DFT results

r2SCAN predicts that Zr6RuO in P-1 has a volume per atom of 19 Å³/atom.